Simulation summary

Formula  Space group  Theory  Result
Na3Y2ScTe6  C2/m, #12  r²SCAN+rVV10  electron density-of-states effective mass 1.4 m0; N_C (300 K) 4.1e+19 cm^-3; splitting between the lowest and second-lowest conduction bands 0.19 eV; hole eff. mass 0.50 m0; hole DOS mass m_dh 0.99 m0; N_v at 300 K 2.5e+19 cm^-3
Rb2AgCl3  Pnma, #62  r²SCAN+rVV10  electron density-of-states effective mass 0.45 m0; N_C (300 K) 7.5e+18 cm^-3; splitting between the lowest and second-lowest conduction bands 0.33 eV; hole eff. mass 6.8 m0; hole DOS mass m_dh 10 m0; N_v at 300 K 8.2e+20 cm^-3
Tl4Si5O12  C2/c, #15  r2SCAN  electron density-of-states effective mass 1.9 m0; N_C (300 K) 6.7e+19 cm^-3; splitting between the lowest and second-lowest conduction bands 0.00 eV; hole eff. mass 4.1 m0; hole DOS mass m_dh 6.3 m0; N_v at 300 K 3.9e+20 cm^-3
CsGe2VBr8  P-3, #147  r²SCAN+U+rVV10  electron density-of-states effective mass 14 m0; N_C (300 K) 1.4e+21 cm^-3; CB1–CB2 separation within the CBM spin channel 1.23 eV; hole eff. mass 3.4 m0; hole DOS mass m_dh 9.7 m0; N_v at 300 K 7.6e+20 cm^-3
Na2Ho2B2TeO10  P2_1/c, #14  r2SCAN  electron density-of-states effective mass 0.69 m0; N_C (300 K) 1.4e+19 cm^-3; splitting between the lowest and second-lowest conduction bands 0.61 eV; hole eff. mass 15 m0; hole DOS mass m_dh 18 m0; N_v at 300 K 1.9e+21 cm^-3
Sr2Ag3US6  C2/m, #12  r2SCAN  electron density-of-states effective mass 5.1 m0; N_C (300 K) 2.9e+20 cm^-3; CB1–CB2 separation within the CBM spin channel 0.02 eV; hole eff. mass 1.4 m0; hole DOS mass m_dh 2.9 m0; N_v at 300 K 1.2e+20 cm^-3
Sr2Zn3O5  Immm, #71  r2SCAN  electron density-of-states effective mass 0.33 m0; N_C (300 K) 4.8e+18 cm^-3; splitting between the lowest and second-lowest conduction bands 2.46 eV; hole eff. mass 1.4 m0; hole DOS mass m_dh 4.1 m0; N_v at 300 K 2.1e+20 cm^-3
AgCuP2O6  C2/c, #15  r2SCAN  electron density-of-states effective mass 0.65 m0; N_C (300 K) 1.3e+19 cm^-3; splitting between the lowest and second-lowest conduction bands 1.83 eV; hole eff. mass 18 m0; hole DOS mass m_dh 18 m0; N_v at 300 K 1.9e+21 cm^-3